DFT results

PBEsol on r²SCAN geometries predicts that Ag at an Pd site in a-Pd₈₀Si₂₀ (site-averaged) (remark: not checked against measurements; a learned potential made the glass; only 2 sites gave a value; sites were chosen for an easy hop of the host's atom) has a barrier to hop into a neighbouring Pd vacancy of 0.27 eV.